Calculated properties

With r2SCAN meta-GGA, we obtain for Al on Ga's site next to Li on Ga's site in wurtzite GaN [P63mc] (charge -2) (remark: such values missed their lab check, which had only other elements) an initial-state chemical shift of the Ga 2p binding energy with respect to the defect-free host, averaged over 4 atoms located 2.7 Å from the center of the defect of -0.94 eV, an initial-state chemical shift of the Ga 2p binding energy with respect to the defect-free host, averaged over 2 atoms located 3.5 Å from the center of the defect of -0.94 eV and a defect-induced change in the 2p binding energy of one gallium atom 4.2 Å from the center of the defect (initial-state model, relative to the perfect crystal) of -0.92 eV.
With HSE06 on r2SCAN geometries, we obtain for an O atom (bonded to 2 In and 2 Zn; 2.70 Å from the defect) at interstitial H (charge -1; as H on metal; nearest metals In at 1.8 Å, In at 2.2 Å, Zn at 2.4 Å, Ga at 3.1 Å and Ga at 3.3 Å) in amorphous InGaZnO4 (remark: such values missed their lab check; a learned potential made the glass; usually not the lowest form at this charge; includes a lasting rearrangement of the glass) a ¹⁷O NMR quadrupolar coupling parameter C_Q of 1.58 MHz.
Calculations on C on O's site next to F on O's site in monoclinic ZrO2 [P21/c] (charge 0, spin 1/2, on the O site with 4 Zr at a mean 2.21 Å and the O site with 3 Zr at a mean 2.09 Å, about C1 symmetry, nucleus: Zr with 5 O at 2.09 to 2.17 Å, 1 F at 2.22 Å and 1 C at 2.24 Å, 2.24 Å from the atom with the most spin) with HSE06 hybrid DFT (remark: this charge is never the stable one; the isotropic part is numerically unsure by about 3 MHz; the isotropic part lacks core polarization) yield a ⁹¹Zr isotropic hyperfine coupling constant of -56.6 MHz.
Calculations on lanthanum and tungsten co-doped Hf$_{0.5}$Zr$_{0.5}$O$_2$, antipolar orthorhombic phase (Pbca), at 12.5% and 6.25% of cation sites, respectively (stress-free, one quasi-random Hf13Zr13La4W2O64 cell) with r2SCAN+rVV10 yield a crystal volume per cation-sublattice site of 34.72 Å3.
With HSE06-D3//r2SCAN+rVV10, we obtain for EtSH adsorbed on bare Si(111), with adatoms and rest atoms (2×2) (coverage 0.65 per nm², reacted: split into C2H5S (on Si) and H (on Si), 1 S-H bond opened) (remark: the same calculation in r2SCAN+rVV10 missed its lab check; other products may be lower) a reactive adsorption energy from the gas (negative if exothermic) of -2.62 eV.
Calculations on Al-on-Si substitution near the SiO$_2$/polar Al$_{0.25}$Ga$_{0.75}$N interfaces (2.4 Å into the amorphous SiO2 from interface 1, the metal face, (0001), of Al0.25Ga0.75N against SiO2, at a site bonded to 4 O) with HSE06 hybrid DFT (remark: one site in one model) yield a net spin polarization N↑ − N↓ in charge state -1 of 0.00 Bohr magnetons, a d(Al–O), shortest bond of the Al atom, q = -1 of 1.715 angstrom and an IAO partial charge on Al (charge state -1) of 1.38 e.
Calculations on Ru replacing Zn (Ru$_{Zn}$) in cubic ordered ZnSe$_{0.25}$S$_{0.75}$ [P-43m, #215] (an ordered alloy) with HSE06 hybrid DFT yield a full width at half maximum of the emission band at 300 K for hole capture at charge -1 of 0.27 eV.
With HSE06 on r2SCAN geometries, we obtain for AlP (F-43m) with 6.25% of the Al atoms replaced by Ge (1.5×10²¹ cm⁻³) (periodic array of neutral dopants, at the undoped r2SCAN lattice, no spin-orbit coupling) (remark: not checked against measurements; unreliable, as the coarse k-mesh may polarize the carriers falsely) an energy of the minority-spin valence band edge relative to the majority-spin edge of 0.016 eV and an exchange splitting of the conduction band minimum (minority minus majority spin) of 0.110 eV.
Calculations on rs-AlN with 8.33 cation% Be and 8.33 cation% Hf (stress-free, one quasi-random Al40Be4Hf4N48 cell) with HSE06 on r2SCAN+rVV10 geometries (remark: not checked against measurements) yield a ΔE$_{VBM}$ with respect to the wurtzite phase (aligned at anion sites) of 0.60 eV and an E$_{CBM}$ − E$_{CBM}$(wurtzite), aligned at the anions of 0.08 eV.
Calculations on an O atom (bonded to 1 In, 1 Ga and 2 Zn; 2.59 Å from the defect) at an O vacancy with one H 3.8 Å away (charge -1; as H on metal; the missing O was bonded to 1 Ga and 2 Zn; the metals nearest to the vacant site are In at 1.6 Å, In at 1.8 Å, Zn at 1.9 Å, Zn at 3.5 Å and In at 3.6 Å) in a-InGaZnO (In:Ga:Zn = 5:1:3) with LAK on r2SCAN geometries (remark: such values missed their lab check; a learned potential made the glass; it may ionize in a larger cell; metals trap two of the electrons, and in HSE06 such forms are almost never as stable as charge +1) yield a ¹⁷O NMR quadrupolar coupling parameter C_Q of -2.04 MHz.
Calculations on the etch step (*O)SiF3 + HF(g) → *OH + SiF4(g) (HF breaking the last Si-O back bond; once the site has reacted with 2 HF) on amorphous SiO2 with 4.1 OH per nm² (at a site where one Si atom starts bonded to F at 1.56, F at 1.57, F at 1.57, O at 1.60 Å, 1.45 nm² cell) with ωB97M-V//r2SCAN+rVV10 with a CCSD(T) cluster correction (remark: r2SCAN+rVV10 missed its lab check on barriers; a lower path may exist; one patch of a glass that a learned potential made; one site of one small amorphous model; the surface is metastable, as it has a lower form) yield an E$_a$ from the adsorbed state of 1.53 eV.
With LC-ωPBE-D3(BJ)/SMD//B3LYP-D4, we obtain for the aqueous cleavage of the Si-O bond of Si(CH3)3-OH (a cluster model of a low-k organosilicate) by water (helped by H3PO4) (3 further explicit waters, etchant at 1 mol/L, an alternative to the lowest path found, direct path with no adduct) (remark: this method missed its lab check) a Gibbs energy of activation at 25 °C taken as the largest increase from the reactants or any preceding minimum of 81.8 kJ/mol.
Calculations on a Si dangling bond (backed by two O and one Si) near the interface of SiO2 on Si(110) (1.4 Å into the amorphous SiO2 from interface 1, total charge 0, reaction: Si-Cl + H2O → Si-OH + HCl) with r2SCAN meta-GGA (remark: one path at one site in one model; a higher saddle may be missing; not checked against measurements) yield a saddle-point energy measured from the neutral passivated site and a gas-phase H$_2$O molecule at infinite separation of 0.82 eV.
Calculations on MgZnO$_2$ (Pmc21) with 6.25% of the Zn sites occupied by In (1.3×10²¹ cm⁻³) (ordered alloy, periodic array of neutral dopants, at the undoped r2SCAN lattice, no spin-orbit coupling) with TASK on r2SCAN geometries (remark: the same calculation in HSE06 missed its lab check) yield a calculated band-gap change ΔE$_g$ for jellium electron doping of the pure host to the same carrier concentration of -0.095 eV, a blue shift of the absorption edge of the undoped host at the same electron concentration in jellium of 0.948 eV, an optical mass m$_{opt}$ with the donors replaced by host atoms and jellium at the same free-electron count of 0.512 m0 and a bare plasma frequency ω$_p$ of the dopant-free host with equally many electrons in jellium of 1.89 eV.
Calculations on antisite N on the B sublattice (N$_{B}$) in hexagonal boron nitride (net spin 0 μB at charge +2 and 1 μB at charge +1) with HSE06 hybrid DFT (remark: such values missed their lab check) yield a PL band width W(0 K) for electron capture by the +2 state of 0.62 eV.
With TASK on r2SCAN geometries, we obtain for α-Ga$_2$O$_3$ (R-3c) with F/(F+O) = 2.08% (1.3×10²¹ cm⁻³) (periodic array of neutral dopants, at the undoped r2SCAN lattice, no spin-orbit coupling) (remark: the same calculation in HSE06 missed its lab check) a calculated doped-minus-undoped band gap difference using the host-like band edges of -0.076 eV.
Calculations on a Zn atom (bonded to 4 O; 2.60 Å from the defect) at an O vacancy with one H 2.9 Å away (charge -1; as H on metal; the missing O was bonded to 1 Ga and 3 Zn; the metals nearest to the vacant site are Zn at 1.7 Å, Ga at 1.7 Å, Zn at 1.7 Å, Zn at 2.6 Å and Zn at 2.9 Å) in a-InGaZnO (In:Ga:Zn = 1:3:6) with HSE06 on r2SCAN geometries (remark: such values missed their lab check; a learned potential made the glass; metals trap two of the electrons, and in HSE06 such forms are almost never as stable as charge +1) yield a ⁶⁷Zn quadrupole coupling C_Q (eQV_zz/h) of 27.3 MHz.
Calculations on the encounter complex in the gas-phase protolytic reaction of RhCl3 with CH3SH yielding Rh(CH3S)Cl2 and HCl (spin singlet) with ωB97X-D3(BJ) yield a length of the Rh–Cl bond that is cleaved in the reaction of 2.28 angstrom, a MBO of the Rh–Cl bond that breaks in the reaction of 0.89, a length of the H–S bond that is cleaved in the reaction of 1.35 angstrom, a MBO of the H–S bond that breaks in the reaction of 0.93, a r_Rh–S (bond formed during the reaction) of 2.18 angstrom and a Mayer bond order of the Rh–S bond formed in the reaction of 0.97.
Calculations on a surface Ru atom (bonded to O and 9 Ru, and to 2 C and Cr of the adsorbate; 0.9 Å below the adsorbate-free surface's top heavy atom; one of 3 alike) beside intact adsorbed Cr(CO)6 on Ru(0001), with a quarter layer of O in hcp hollows (2×2) (coverage 0.99 per nm²) with RPBE ΔSCF on r2SCAN+rVV10 geometries (remark: its lab check passed, but had no case like this; at best metastable, as a reacted form is lower) yield a Ru 3d5/2 core-level binding energy (CLBE, Fermi-level reference, aligned to one measured peak) of 280.19 eV and a Ru 3d5/2 chemical shift referenced to the substrate's own Ru 3d5/2 line of 0.20 eV.
Calculations on the attack of the HO$_2$⁻ anion on the Si-N bond of the silicon nitride model cluster Si(NH$_2$)$_2$(OH)-NH$_2$ in aqueous solution, cleaving it with the O-O bond of the anion preserved (3 further explicit waters, etchant at 1 mol/L, associative path) with DLPNO-CCSD(T)/CBS//B3LYP-D4 plus ωB97M-V/SMD solvation (remark: this method missed its lab check; ωB97M-V's Si-N barriers are far below those from measured etch rates) yield a Gibbs energy of activation at 25 °C taken as the largest increase from the reactants or any preceding minimum of 40.6 kJ/mol and a log10(k$_{Eyring}$/s⁻¹) per bond at 25 °C with 1 mol/L etchant of 5.7.
With r2SCAN meta-GGA, we obtain for Mg-doped Ge (Fd-3m, 6.8×10²⁰ cm⁻³, 1.56 at.% substitutional Mg) (periodic array of neutral dopants, at the undoped r2SCAN lattice, no spin-orbit coupling, conduction band edge taken at L) (remark: not checked against measurements; the band edge that is followed isn't the host's outermost in this method) a calculated undoped band-gap energy E$_{g0}$ of 0.448 eV.
Calculations on Er replacing Hf (Er$_{Hf}$) in ordered Hf$_{0.5}$Zr$_{0.5}$O$_2$ [P2$_1$, #4] (an ordered alloy) with r2SCAN meta-GGA yield a distance between Er and its nearest neighbor O in the 0 charge state of 2.14 angstrom and a Δr(Er) from the lattice site, q = 0 of 0.02 angstrom.
Calculations on Mg_5 cluster on the clean InP(110) surface (lowest form found, unreacted with the surface) with r2SCAN+rVV10 (remark: this method missed its lab check; the intact adatom is only metastable; a larger cell may hold a lower, longer shape; the flat form isn't level) yield an E$_b$/n relative to isolated adatoms (positive = attractive) of -0.04 eV.
With PBEsol on r2SCAN geometries, we obtain for Ta impurity in cubic Al1 Sc1 [Pm-3m, #221] (rich limits set by the pure elements or spontaneous vacancies, ignoring other compounds) (remark: the same calculation in r2SCAN missed its lab check) an equilibrium E$_a$ for Sc-vacancy-assisted diffusion from the ground-state site, Sc-rich of 4.55 eV and an equilibrium activation energy Q for diffusion via Sc vacancies in the Al-rich limit, measured from its lowest-energy site of 1.98 eV.